Calculated properties

MS2 predicts that Pt2Mo-type VNi2 (uniaxial strain ε = -1% along [010]) has a theoretical band gap of 0.0 eV.

r2SCAN gives GaAlSb2 (space group P-4m2) a theoretical band gap of 0.7 eV.

PBEsol gives Cs2AgSbCl6 (space group P4/mmm) a theoretical band gap of 0.0 eV.

PBEsol predicts that YLiS2O8 (space group Amm2) (at 10 GPa) has a theoretical band gap of 5.3 eV.

HSE06 gives ordered Zn0.5Cd0.5SnO2 (space group #38) a theoretical band gap of 0.6 eV.

HSE06 predicts that a 2D sheet of ordered SnNCl0.75Br0.25 has a theoretical band gap of 2.6 eV.

HSEsol predicts that Fe3RhN (space group #221) has a theoretical band gap of 0.0 eV.

LDA predicts that AlBN2 (space group #12) has a theoretical band gap of 3.1 eV.